Simulation summary

calcium titanium arsenide Ca5Ti2As6 in Pbam, gap: own, wavelength: 589, thickness: 500 by r²SCAN with independent particles and r²SCAN's gap, at long wavelengths → index of refraction n(λ → ∞) at the independent-particle level 3.26, independent-particle birefringence Δn in the long-wavelength limit 0.229
indium bromide InBr3 in C2/m, gap: G0W0, wavelength: 230, thickness: 500 by r²SCAN+rVV10 with independent particles and G0W0's gap, at long wavelengths → index of refraction n(λ → ∞) at the independent-particle level 1.92, independent-particle birefringence Δn in the long-wavelength limit 0.022
sodium thallium fluoride Na3TlF6 in R3, gap: own, wavelength: 589, thickness: 500 by r²SCAN with independent particles and r²SCAN's gap, at long wavelengths → index of refraction n(λ → ∞) at the independent-particle level 1.49, independent-particle birefringence Δn in the long-wavelength limit 0.007
RbSbS2 in C2/c, gap: own, wavelength: 589, thickness: 500 by r²SCAN with independent particles and r²SCAN's gap, at long wavelengths → index of refraction n(λ → ∞) at the independent-particle level 2.35, independent-particle birefringence Δn in the long-wavelength limit 0.623
Sr(PF6)Cl in P4/nmm, gap: G0W0, wavelength: 157, thickness: 500 by r²SCAN with independent particles and G0W0's gap, at long wavelengths → index of refraction n(λ → ∞) at the independent-particle level 1.44, independent-particle birefringence Δn in the long-wavelength limit 0.014
cesium lead tantalum oxide CsPb2Ta3O10 in Amm2, gap: HSE06, wavelength: 589, thickness: 500 by r²SCAN with independent particles and HSE06's gap, at long wavelengths → index of refraction n(λ → ∞) at the independent-particle level 2.13, independent-particle birefringence Δn in the long-wavelength limit 0.027
SiClF2 in P-1, gap: HSE06, wavelength: 589, thickness: 500 by r²SCAN with independent particles and HSE06's gap, at long wavelengths → index of refraction n(λ → ∞) at the independent-particle level 1.60, independent-particle birefringence Δn in the long-wavelength limit 0.098
magnesium chloride MgCl2 in P-31m, gap: HSE06, wavelength: 589, thickness: 500 by r²SCAN with independent particles and HSE06's gap, at long wavelengths → index of refraction n(λ → ∞) at the independent-particle level 1.74, independent-particle birefringence Δn in the long-wavelength limit 0.007 [expt.: MgCl2 (R-3m): refractive index = 1.59 (298 K)]
ordered BiI0.5Cl0.5 in C2/m, gap: HSE06, wavelength: 589, thickness: 500 by r²SCAN+rVV10 with independent particles and HSE06's gap, at long wavelengths → index of refraction n(λ → ∞) at the independent-particle level 2.99, independent-particle birefringence Δn in the long-wavelength limit 0.252
CuAlSi2As4 in I-4, gap: HSE06, wavelength: 589, thickness: 500 by r²SCAN with independent particles and HSE06's gap, at long wavelengths → index of refraction n(λ → ∞) at the independent-particle level 3.35, independent-particle birefringence Δn in the long-wavelength limit 0.042
SrBr2O4 in Fddd, gap: HSE06, wavelength: 589, thickness: 500 by r²SCAN with independent particles and HSE06's gap, at long wavelengths → index of refraction n(λ → ∞) at the independent-particle level 1.92, independent-particle birefringence Δn in the long-wavelength limit 0.453